| compound | symmetry | functional | optical absorption per unit volume of a small spherical particle in water between 400 and 700 nm [μm²/μm³] | optical absorption per unit volume of a small spherical particle in water between 700 and 1350 nm [μm²/μm³] |
|---|---|---|---|---|
| Sc2MoRh5B2 | P4/mbm | r2SCAN | 9.5 | 5.2 |
| intermetallic Ca2Ag3Al | No. 69 | r2SCAN | 32 | 6.7 |
| CSeTi3 | No. 63 | r2SCAN | 18 | 5.2 |
| LaBiSb | Cmcm | r2SCAN+rVV10 | 14 | 7.0 |